First-principles data

GaV5 (No. 10) by r2SCAN => D(E) averaged from about 0.4 eV below to about 0.4 eV above EF 0.979 states/eV per atom, highest Γ-point phonon frequency of the simulation cell 317.7 1/cm
Zn2Cu2La (No. 69) by HSE06 (remark: doubtful: this method may have relaxed the cell to another structure than the given one) => D(E) averaged from about 0.4 eV below to about 0.4 eV above EF 0.524 states/eV per atom
InCd3Rh2 (No. 69) by PBEsol => D(E) averaged from about 0.4 eV below to about 0.4 eV above EF 0.364 states/eV per atom, Voigt–Reuss–Hill shear modulus 49.47 GPa, Young's modulus (Voigt–Reuss–Hill average) 128.5 GPa, highest Γ-point phonon frequency of the simulation cell 239.3 1/cm, alloy formation enthalpy from the I4/mcm parent compounds RhIn2 and RhCd2 -40.18 meV per atom, Poisson's ratio (Voigt–Reuss–Hill average) 0.299
Hf2TaNbSi2 (Immm) by OFR2 => D(E) averaged from about 0.4 eV below to about 0.4 eV above EF 0.486 states/eV per atom